Compound	System	Theory	Remark	Core-electron binding energy shift ΔCEBE of Zn 2p from the Zn mean in the defect-free film [eV]
amorphous In-Zn oxide (In:Zn = 1:5)	Zn atom (neighbours O at 1.96, 2.02 and 2.03 Å; H at 1.66 Å; nearest metal Zn at 2.83 Å; 1.66 Å from the defect) at an O vacancy holding one H (charge +1; as H on metal; the missing O was bonded to 4 Zn; nearest metals Zn at 2.0 Å, Zn at 2.1 Å, Zn at 2.2 Å, Zn at 2.6 Å and Zn at 3.6 Å)	LAK ΔSCF on r2SCAN geometries	not checked against measurements; a learned potential made the glass; includes a lasting rearrangement of the glass; without the cell's charged background, about 0.2 eV higher per unit of positive charge	0.31